HfMn2 [P63/mmc], (10-10) surface, 8.4 Å film by DFT-PBEsol -> surface energy 2.9 J/m2
AlCuAg(1 0 0) surface [I4mm, #107], slab thickness = 6.3 Å by DFT-PBEsol -> surface energy 1.5 J/m2